Q: What does r2SCAN give for NaScH4 (Cmcm)?
A: The harmonic mean of the directional hole effective masses is 1.421 m0.